DFT results

| formula | case | functional | remark | ν̃_harm [1/cm] | fundamental frequency in the Morse oscillator model [1/cm] | harmonic wavenumber with deuterium substituted for hydrogen [1/cm] |
|---|---|---|---|---|---|---|
| otherwise hydrogen-terminated Si(110) surface | band of the antisymmetric Si-H stretch of SiH2 bonded to Cl and Ge (one mode per cell) at the reacting site after the step SiH2Cl2(g) → SiH2Cl* + Cl* (at two bonded surface atoms (bare Ge and bare Ge)), 1.3 nm² cell | r²SCAN+rVV10 | the product may have lower forms | 2246 | 2168 | 1622 |